First-principles data

Q: What does r2SCAN+rVV10 give for a shorted capacitor of wurtzite AlN (0001) between C-ended TaC(111) electrodes (8 cation planes thick, rock-salt TaC strained to fit the film, abrupt single-domain model, planes counted from the interface that the polarization points away from) (remark: not checked against measurements)?
A: The Bader charge averaged over the cations in cation plane 7 is 2.40 e and the Bader charge averaged over the cations in cation plane 8 is 2.38 e.

Q: What does r2SCAN+rVV10 give for a short-circuited metal-ferroelectric-metal capacitor with (001)-oriented Pca21 ZrO2 and IrAl(110) electrodes (8 cation planes thick, CsCl-type IrAl strained to fit the film, abrupt single-domain model, polarization counted from cubic fluorite, planes counted from the interface that the polarization points away from) (remark: not checked against measurements)?
A: The Bader charge averaged over the cations in cation plane 7 is 2.68 e and the Bader charge averaged over the cations in cation plane 8 is 2.45 e.

Q: What does r2SCAN+rVV10 give for a shorted PbTiO3-based FeCAP (P4mm phase, (001) orientation) with V(001) electrodes (17 cation planes thick, ending in TiO2, bcc V strained to fit the film, abrupt single-domain model, planes counted from the interface that the polarization points away from) (remark: not checked against measurements; the electrode is strained by up to 7.9%)?
A: The Bader charge averaged over the cations in cation plane 7 is 2.28 e, the Bader charge averaged over the cations in cation plane 8 is 1.43 e, the Bader charge averaged over the cations in cation plane 9 is 2.28 e, the Bader charge averaged over the cations in cation plane 10 is 1.43 e, the Bader charge averaged over the cations in cation plane 11 is 2.28 e and the Bader charge averaged over the cations in cation plane 12 is 1.43 e.

Q: What does r2SCAN+rVV10 give for a shorted capacitor of tetragonal (P4mm) BaTiO3 (001) between Pt(001) electrodes (17 cation planes thick, ending in BaO, at -3% biaxial strain, fcc Pt strained to fit the film, single domain, planes counted from the interface that the polarization points away from) (remark: not checked against measurements; an interface reacted)?
A: The Bader charge averaged over the cations in cation plane 7 is 1.56 e, the Bader charge averaged over the cations in cation plane 8 is 2.26 e, the Bader charge averaged over the cations in cation plane 9 is 1.56 e, the Bader charge averaged over the cations in cation plane 10 is 2.26 e, the Bader charge averaged over the cations in cation plane 11 is 1.56 e and the Bader charge averaged over the cations in cation plane 12 is 2.26 e.

Q: What does r2SCAN+rVV10 give for a shorted capacitor of polar (Pca21) Hf0.5Zr0.5O2 (001) between W(110) electrodes (8 cation planes thick, ordered alloy, bcc W strained to fit the film, abrupt single-domain model, polarization counted from cubic fluorite, with Y in place of all the outermost cations and 1/2 O removed for each outermost cation at its top interface, polarized toward the top interface, planes counted from the interface that the polarization points away from) (remark: not checked against measurements)?
A: The Bader charge averaged over the cations in cation plane 7 is 2.65 e and the Bader charge averaged over the cations in cation plane 8 is 2.02 e.

Q: What does r2SCAN+rVV10 give for a shorted SrRuO3(001)/PbTiO3(001)/SrRuO3(001) MFM stack (tetragonal P4mm ferroelectric, SrO electrode termination) (17 cation planes thick, ending in TiO2, at -2% biaxial strain, cubic perovskite SrRuO3 strained to fit the film, abrupt single-domain model, planes counted from the interface that the polarization points away from) (remark: not checked against measurements)?
A: The Bader charge averaged over the cations in cation plane 7 is 2.30 e, the Bader charge averaged over the cations in cation plane 8 is 1.44 e, the Bader charge averaged over the cations in cation plane 9 is 2.30 e, the Bader charge averaged over the cations in cation plane 10 is 1.44 e, the Bader charge averaged over the cations in cation plane 11 is 2.30 e and the Bader charge averaged over the cations in cation plane 12 is 1.44 e.

Q: What does r2SCAN+rVV10 give for (001)-oriented polar orthorhombic ZrO2 (space group Pca2_1) between short-circuited (111)-oriented rhodium electrodes (8 cation planes thick, fcc Rh strained to fit the film, abrupt single-domain model, polarization counted from cubic fluorite, planes counted from the interface that the polarization points away from) (remark: not checked against measurements)?
A: The Bader charge averaged over the cations in cation plane 7 is 2.68 e and the Bader charge averaged over the cations in cation plane 8 is 2.45 e.

Q: What does r2SCAN+rVV10 give for (0001)-oriented wurtzite AlN between shorted (110)-oriented tantalum electrodes (8 cation planes thick, bcc Ta strained to fit the film, abrupt single-domain model, planes counted from the interface that the polarization points away from) (remark: not checked against measurements)?
A: The Bader charge averaged over the cations in cation plane 7 is 2.39 e and the Bader charge averaged over the cations in cation plane 8 is 1.89 e.

Task: estimate the r2SCAN+rVV10 result for the NbN/GaN/NbN stack in short circuit ((0001)-oriented wurtzite film, N-terminated (111) electrodes) (8 cation planes thick, rock-salt NbN strained to fit the film, abrupt single-domain model, planes counted from the interface that the polarization points away from) (remark: not checked against measurements).
Answer: Bader charge averaged over the cations in cation plane 7 1.62 e and Bader charge averaged over the cations in cation plane 8 1.64 e

Q: What does r2SCAN+rVV10 give for a shorted capacitor of wurtzite Al0.67Sc0.33N (0001) between Al(111) electrodes (8 cation planes thick, ordered alloy with zigzag chains of the rarer cation, fcc Al strained to fit the film, abrupt single-domain model, with 1/3 N removed for each outermost cation at its top interface, polarized away from the top interface, planes counted from the interface that the polarization points away from) (remark: not checked against measurements)?
A: The Bader charge averaged over the cations in cation plane 7 is 2.23 e and the Bader charge averaged over the cations in cation plane 8 is 2.05 e.

Task: estimate the r2SCAN+rVV10 result for a ferroelectric o-phase (Pca21) Hf0.5Zr0.5O2 (001) layer between two grounded O-terminated RuO2 (100) contacts (8 cation planes thick, ordered alloy, rutile RuO2 strained to fit the film, abrupt single-domain model, polarization counted from cubic fluorite, polarized from bottom to top, with one O vacancy in the outermost layer at the bottom interface, one per 79 Å², neutral cell, planes counted from the interface that the polarization points away from) (remark: not checked against measurements; the film became distorted at an interface).
Answer: Bader charge averaged over the cations in cation plane 7 2.66 e and Bader charge averaged over the cations in cation plane 8 2.62 e

Task: estimate the r2SCAN+rVV10 result for a shorted SrMoO3(001)/KNbO3(001)/SrMoO3(001) MFM stack (tetragonal P4mm ferroelectric, MoO2 electrode termination) (17 cation planes thick, ending in KO, cubic perovskite SrMoO3 strained to fit the film, abrupt single-domain model, planes counted from the interface that the polarization points away from) (remark: not checked against measurements).
Answer: Bader charge averaged over the cations in cation plane 7 0.83 e, Bader charge averaged over the cations in cation plane 8 2.86 e, Bader charge averaged over the cations in cation plane 9 0.83 e, Bader charge averaged over the cations in cation plane 10 2.85 e, Bader charge averaged over the cations in cation plane 11 0.83 e and Bader charge averaged over the cations in cation plane 12 2.85 e

Task: estimate the r2SCAN+rVV10 result for a wurtzite-structured Al0.67Sc0.33N(0001) thin film with hafnium (0001) top and bottom electrodes shorted together (8 cation planes thick, ordered alloy with zigzag chains of the rarer cation, hcp Hf strained to fit the film, single domain, planes counted from the interface that the polarization points away from) (remark: not checked against measurements; an interface reacted).
Answer: Bader charge averaged over the cations in cation plane 7 2.01 e and Bader charge averaged over the cations in cation plane 8 0.98 e

Task: estimate the r2SCAN+rVV10 result for (0001)-oriented wurtzite Al0.67Sc0.33N between shorted (110)-oriented molybdenum electrodes (8 cation planes thick, ordered alloy with zigzag chains of the rarer cation, bcc Mo strained to fit the film, abrupt single-domain model, with 2/3 N added for each outermost cation at its top interface, polarized away from the top interface, planes counted from the interface that the polarization points away from) (remark: not checked against measurements; an electrode reconstructed).
Answer: Bader charge averaged over the cations in cation plane 7 2.22 e and Bader charge averaged over the cations in cation plane 8 2.05 e

Q: What does r2SCAN+rVV10 give for (001)-oriented polar orthorhombic Hf0.5Zr0.5O2 (space group Pca2_1) between short-circuited (110)-oriented iridium electrodes (8 cation planes thick, ordered alloy, fcc Ir strained to fit the film, abrupt single-domain model, polarization counted from cubic fluorite, polarized from bottom to top, with one O moved from the film's outermost layer into the electrode at the top interface, one per 79 Å², neutral cell, planes counted from the interface that the polarization points away from) (remark: not checked against measurements; an electrode reconstructed; the defect is spread over several sites)?
A: The Bader charge averaged over the cations in cation plane 7 is 2.66 e and the Bader charge averaged over the cations in cation plane 8 is 2.42 e.

Task: estimate the r2SCAN+rVV10 result for a shorted capacitor of tetragonal (P4mm) PbTiO3 (001) between MoO2-ended SrMoO3(001) electrodes (17 cation planes thick, ending in PbO, cubic perovskite SrMoO3 strained to fit the film, abrupt single-domain model, planes counted from the interface that the polarization points away from) (remark: not checked against measurements).
Answer: Bader charge averaged over the cations in cation plane 7 1.43 e, Bader charge averaged over the cations in cation plane 8 2.30 e, Bader charge averaged over the cations in cation plane 9 1.43 e, Bader charge averaged over the cations in cation plane 10 2.29 e, Bader charge averaged over the cations in cation plane 11 1.43 e and Bader charge averaged over the cations in cation plane 12 2.28 e